Formula; System; Theory; Remark; Em (10 Å, from lowest-energy site) [eV]
Ni atom dissolved interstitially in amorphous As2Se3; q = 0, cell-to-cell mean; HSE06 on r2SCAN geometries; "not checked against measurements; a learned potential made the glass; the guest binds to a flaw of the glass in some cells; an electronic state is unsure"; 1.43
Ti atom dissolved interstitially in amorphous HfAl2O5; q = +4, cell-to-cell mean; HSE06 on r2SCAN geometries; "not checked against measurements; a learned potential made the glass; a lower path may be missing"; 4.99
an extra Mg atom in amorphous HfO2; charge +2, mean over cells; DD-PBE0 on r2SCAN geometries; "not checked against measurements; a learned potential made the glass; a lower path may be missing"; 2.87
Ag_i in a-SiBCN:H (8% H); q = +1, cell-to-cell mean; PBEsol on r2SCAN geometries; "not checked against measurements; the glass is a bond-switching model; the guest binds to a flaw of the glass in some cells; the glass settles at the lowest site, which raises the barrier"; 1.54
extra Co atom in amorphous SiOₓ with x = 1.75; q = +1, cell-to-cell mean; PBEsol on r2SCAN geometries; "not checked against measurements; the glass is a bond-switching model"; 0.81
Na atom dissolved interstitially in amorphous Sc2O3; q = +1, cell-to-cell mean; r2SCAN+rVV10 on r2SCAN geometries; "not checked against measurements; a learned potential made the glass; a lower path may be missing"; 1.96
interstitial Sr in a-Si:H with 10 at.% H; q = +2, cell-to-cell mean; HSE06 on r2SCAN geometries; "not checked against measurements; a learned potential made the glass; a lower path may be missing; a saddle is unconfirmed"; 3.19
Sn_i in a-SiOCN:H (11% H); q = 0, cell-to-cell mean; DD-PBE0 on r2SCAN geometries; "not checked against measurements; the glass is a bond-switching model; a lower path may be missing"; 3.12
Rh atom dissolved interstitially in amorphous MgAl2O4; q = 0, cell-to-cell mean; HSE06 on r2SCAN geometries; "not checked against measurements; a learned potential made the glass; a lower path may be missing"; 2.18
an extra Mo atom in amorphous Al2SiO5; charge +2, mean over cells; DD-PBE0 on r2SCAN geometries; "not checked against measurements; a learned potential made the glass; a lower path may be missing"; 2.64
single Be impurity in carbon-doped silicon oxide (SiCOH) with 25% CH2 bridging; q = 0, cell-to-cell mean; HSE06 on r2SCAN geometries; "not checked against measurements; the glass is a bond-switching model; a lower path may be missing"; 3.02
Ag dissolved interstitially in a-SiCN:H with 21% H; q = +1, cell-to-cell mean; DFT (r2SCAN); "not checked against measurements; the glass is a bond-switching model; the guest binds to a flaw of the glass in some cells"; 1.73
an extra Co atom in amorphous Zr2Al2O7; charge +2, mean over cells; DFT (r2SCAN); "not checked against measurements; a learned potential made the glass"; 2.58
isolated Co atom dissolved interstitially in an amorphous Si-rich SiN:H dielectric (H atomic fraction 13%); q = 0, cell-to-cell mean; PBEsol on r2SCAN geometries; "not checked against measurements; the glass is a bond-switching model; charge or spin leaves the guest in some cells; an electronic state is unsure; a lower path may be missing"; 2.68
single Pt impurity in carbon-doped silicon oxide (SiCOH) with 25% CH2 bridging; q = 0, cell-to-cell mean; PBEsol on r2SCAN geometries; "not checked against measurements; the glass is a bond-switching model; a lower path may be missing"; 1.95